With DD-PBE0 + transition-state theory with r2SCAN prefactors, we obtain for interstitial H in amorphous In-Ti oxide (In:Ti = 5:1) (155-atom sample no. 1) (remark: a learned potential made the glass; the activation energy is too high, to judge by measurements on In-Ga-Zn oxides; the highest saddle's energy is only estimated) an Ea from an Arrhenius fit of the defect diffusivity over 100–400 °C, charge state +1 of 1.33 eV and a base-10 logarithm of the diffusivity prefactor D0 in cm²/s in the +1 charge state, 100–400 °C of -0.9.